Computed values

| compound | space group | system | functional | remark | result |
|---|---|---|---|---|---|
| WMoTe4 | #31 | (001) plane strained biaxially by +1%, remaining dimensions unchanged | PBE+D3(BJ) | - | mean distance to the nearest neighbour 2.744 Å; shortest distance from Mo to its first shell of neighbours 2.715 Å; longest distance from Mo to its first shell of neighbours 2.882 Å |
| In2AlN2Sb | P3m1 | - | PBEsol+D3(BJ) | doubtful: it includes the strain energy of another functional's geometry | formation energy -0.18 eV/atom |
| ScGaN2 | #123 | pressurized to 3 GPa | PBEsol | - | volume 10.3 Å³/atom |
| fluorite-type HgF2 | - | - | HSE06@PBE | - | theoretical band gap 2.97 eV |